First-principles data

When TmEr2Tl3Te6 in C2/m is calculated with r2SCAN+rVV10 shifted to the HSE06 gap (remark: 4f levels left out), the computed absorption onset energy minus bandgap is 1.47 eV, the threshold energy for direct absorption of 10 per micrometer is 2.92 eV, the direct contribution to the absorption coefficient at 589 nm is 0.034 per μm and the theoretical maximum power conversion efficiency of a 0.5 μm thick solar cell from direct absorption is 4.5 %.
When Cs3NaHg2Cl8 in P-3m1 is calculated with r2SCAN+rVV10, the principal component of the electric field gradient at the sodium site is -0.44 ×10²¹ V/m², the (Vxx − Vyy)/Vzz at the Na site is 0.00, the Na NQCC (absolute value) is 1.12 MHz and the max. NQR freq. (Na) is 0.559 MHz.
When Al2Ga2Sb2O9 in Pbam is calculated with r2SCAN, the bulk/shear modulus ratio is 1.72, the longitudinal speed of sound is 6.34 km s⁻¹, the transverse elastic wave velocity vt is 3.63 km s⁻¹, the mean sound speed is 4.03 km s⁻¹, the Debye temperature TD is 522 K and the κ_min is 1.4 W/m·K.
When TaLi2O3 in Fddd is calculated with r2SCAN, the average Bader volume of Li is 3.0 Å³, the average Bader volume of Ta is 10.2 Å³ and the average Bader volume of O is 13.7 Å³.
We ran r2SCAN+rVV10 shifted to the HSE06 gap on CdCl2·2H2O in C2/m and found that its index of refraction along b at a wavelength of 589 nm is 1.64, its 589 nm refractive index along an indicatrix axis inclined at 40° to a is 1.67 and its principal refractive index at 589 nm (axis inclined 47° to c) is 1.74.
We ran r2SCAN on Ti2AlN in R-3m and found that its σ_abs/V for a small spherical nanoparticle in water at λ = 400–700 nm is 13 μm²/μm³ and its σ_abs/V for a small spherical nanoparticle in water at λ = 700–1350 nm is 5.5 μm²/μm³.
When AuZrGe2 in P4/nmm is calculated with r2SCAN, the σ_abs/V for a small spherical nanoparticle in water at λ = 400–700 nm is 12 μm²/μm³ and the σ_abs/V for a small spherical nanoparticle in water at λ = 700–1350 nm is 3.9 μm²/μm³.
We ran r2SCAN on Sr2Ir4Sn3Ge in P-4m2 and found that its cell volume per atom is 21.5 A^3/atom.
When CaCuAg in P21/c is calculated with r2SCAN, the Ca 3d partial density of states at the Fermi level per eV per Ca atom is 0.43, the Cu 3d partial density of states at the Fermi level per eV per Cu atom is 0.068 and the Ag 4d partial density of states at the Fermi level per eV per Ag atom is 0.033.
We ran r2SCAN+U on SnHfCrO6 in P-31c and found that its site-projected magnetic moment of Cr is 1.75 Bohr magnetons.
When IrNi in P-6m2 is calculated with r2SCAN, the color coordinate L* is 86, the CIELAB a* is -2, the yellowness (b*) is 1 and the chroma C* is 3.
When IrRhP6 in C2/m is calculated with r2SCAN, the C46 is 0.0 GPa.
We ran r2SCAN on Ga2ZnMg6 in Immm and found that its unscreened free-carrier plasma energy ħω_p is 5.39 eV, its smallest principal Drude plasma energy ħω_p is 5.10 eV, its energy of the lowest-lying plasmon is 1.90 eV, its energy width of the transparent range above the plasmon is 0.00 eV, its solar absorptance at zero transmittance is 30 % and its luminous transmittance T_lum for a 10 nm thin film is 25 %.
We ran r2SCAN on AgTaMoO6 in P-31c and found that its formation enthalpy is -2.09 eV/atom.
We ran r2SCAN+U on HgNiO2 in R-3m and found that its Bader partial charge averaged over Hg sites is 0.79 e, its Bader partial charge averaged over Ni sites is 1.35 e and its Bader partial charge averaged over O sites is -1.07 e.
When PuY2CeO8 in Pmmm is calculated with r2SCAN, the NN Pu–O separation is 2.14 angstrom, the NN Ce–O separation is 2.32 angstrom and the NN Y–O separation is 2.32 angstrom.